First-principles data

r2SCAN+D3(BJ) gives intermetallic Sc₃ZnGa₂ [P4/mmm] a formation enthalpy of -0.6 eV per atom.
WC predicts that K2CdCl2Br2 [I4/mmm] has a volume of 32 Å^3/atom.
r2SCAN+D3(BJ)-ATM predicts that silver iridium sulfide (AgIrS₂) [P3̄m1] (fixed NaIrS₂ cell) (remark: doubtful) has a mean high-frequency relative permittivity of 14.56 and a polarization-averaged long-wavelength refractive index of 3.816.
DD-r2SCANH gives barium calcium oxide (Ba₂CaO₃) [C2/c] (shear strain of +3.6% between the [001] and [010] directions) a theoretical lowest direct band-gap energy E_dir of 5.700 eV.
rVV10 gives ZrPt₃S₄Se₄ [P3m1] a hole eff. mass (directional harmonic avg.) of 0.724 mₑ and a highest phonon frequency at q = 0 for the cell used in the calculation of 320.7 cm^-1.
r2SCAN gives L12 CoPd₃ a volume of 14 Å^3/atom.
r2SCAN gives Rb2LiRhF6 [Fm-3m] a volume of 14 Å^3/atom.
PBEsol gives ordered LiBa₀.₅Sr₀.₅Sb [P4̄m2] a formation enthalpy of -0.8 eV per atom.